With rVV10, we obtain for MoPtTe4 in P-6m2 (remark: without LO-TO splitting) a highest Γ-point phonon frequency of 253 cm-1.

With PET-OMat-S (machine-learned potential), we obtain for MgSnSSe in R3m an E_f of -0.82 eV atom⁻¹.

With PBE, we obtain for TiVCu3Cd3 in P4mm (on the lattice of TiVCu3In3) a calculated VBM–CBM gap of 0.00 eV.

Calculations on KYSn2O6 in Amm2 with MACE-MPA-0 (machine-learned potential) yield an average volume per atom of 13.7 Å3/atom.